DFT results

orthorhombic GaMg$_2$BiN$_4$ [Pmn2$_1$] (temperature: 300, mass of: Bi, mass: 74.9) was studied in Boltzmann equation in the hybrid HSE06, with Bi's mass set to 74.9, where its average κ$_L$ at 300 K (HSE06 BTE, one element's mass modified) equals 58.51 W/m-K, its maximum directional κ$_{lat}$ at T = 300 K from the phonon BTE with HSE06 force constants and an artificial mass for one element equals 69.82 W/m-K, its phonon thermal conductivity κ$_{ph}$ in the lowest-κ direction at 300 K, from the Boltzmann equation with the HSE06 hybrid functional and a modified mass for one element equals 47.12 W/m-K, its lattice thermal conductivity anisotropy ratio κ$_{max}$/κ$_{min}$ at 300 K (BTE, HSE06, one element's mass changed) equals 1.48, its average isotopically pure lattice thermal conductivity at 300 K (BTE, HSE06, atomic mass of one element changed) equals 61.00 W/m-K and its HSE06-BTE average phonon linewidth normalized by frequency at 300 K with mass substitution on one element equals 0.42 %.
Sr2Al6O11 [Pnnm] (temperature: 300) was studied in Boltzmann equation in PET-MAD, on a structure that the potential relaxed and DFT didn't, where its coherence fraction κ$_C$/κ$_L$ at 300 K (MLIP, BTE) equals 29.23 %, its Γ$_{4ph}$/Γ$_{total}$ of heat-carrying modes (300 K, BTE, ML potential) equals 6.5 %, its Λ at κ$_{cum}$/κ$_L$ = 0.5 (MLP-based phonon BTE, 300 K) equals 9.1 nm, its lattice contribution to the a-axis thermal conductivity at 300 K (MLFF + BTE) equals 3.50 W/m-K, its MLIP-BTE κ$_l$ ∥ b at 300 K equals 2.40 W/m-K and its c-axis lattice thermal conductivity at 300 K from the Boltzmann transport equation with a machine-learned potential equals 3.10 W/m-K.
Within HSE06, orthorhombic Ba$_5$Sb$_2$O$_2$ [Ima2] is found to have a calculated direct gap E$_g$^dir of 1.69 eV.
monoclinic Sc$_5$GeS$_5$ [C2/m] was studied in r2SCAN+rVV10, where its formation energy from the elements equals -2.0 eV atom⁻¹.
Within r2SCAN, orthorhombic RuSi$_2$ [Cmce] is found to have a B$_0$ of 201 GPa.
pseudobrookite Ti$_2$MgO$_5$ was studied in r2SCAN, where its lattice thermal conductivity along the most conductive direction at 300 K (BTE, r2SCAN) equals 10.82 W/m-K.
Within HSE06, cubic ZrOSe [P2$_1$3] (temperature: 300) is found to have a highest principal lattice thermal conductivity at 300 K from the Peierls–Boltzmann equation with the HSE06 hybrid functional of 8.42 W/m-K, a HSE06-BTE average κ$_{lat}$ at 300 K with no isotope scattering of 8.72 W/m-K, a relative weight of the four-phonon channel in the scattering of phonons that carry heat, from HSE06-based Boltzmann transport at 300 K of 2.0 %, a HSE06 BTE mean free path Λ$_{50}$ at 50% thermal conductivity accumulation at 300 K of 55.2 nm, an a-axis lattice thermal conductivity at 300 K (BTE, HSE06) of 8.42 W/m-K and a lattice contribution to the thermal conductivity along b at 300 K (Boltzmann transport, HSE06 hybrid functional) of 8.42 W/m-K.
ZnAl2GeN4 [I-42m] was studied in full matrix elements in PBEsol, on HSE06's bands, where its full-matrix-element electron mobility equals 910 cm²/(V s).